Computed values

Calculations on Ba2SrH3O3Br3 (R3) (+2% uniaxial strain along [11-20]) with DFT (r2SCAN) yield a lattice parameter c of 15.29 Å, a volumetric mass density of 4.241 g cm⁻³, a mean distance to the closest neighbouring atom of 1.836 Å, a shortest O nearest-neighbour distance of 0.967 Å, a maximum first-shell bond length around oxygen of 0.967 Å and a ⟨ε⊥⟩ of -0.774 %.
Calculations on monoclinic W2O2Cl3F3 (Pm) with r2SCAN+rVV10 (remark: doubtful: two programs disagree under rVV10) yield a lattice parameter c of 7.127 Å.